Within derived from perturbation theory for the dielectric response (r²SCAN), triclinic V<sub>7</sub>SbO<sub>20</sub> in P1 is found to have a maximum principal refractive index n<sub>max</sub> of 2.56 and a maximum principal-axis Born charge Z* for V of 11.25 e.